compound; symmetry; method; remark; formation energy [eV per atom]
InGaTe2; R3m; MACE-MPA-0+D3(BJ) (machine-learned potential); -; -0.30
Ti2MoPtSi4; Pm; WC; doubtful: it includes the strain energy of another functional's geometry; -0.51
FePb2TaO6; Fm-3m; LDA; doubtful: it includes the strain energy of another functional's geometry; -2.13
LaFe2P2; I4/mmm; r2SCAN; doubtful: it includes the strain energy of another functional's geometry; -0.85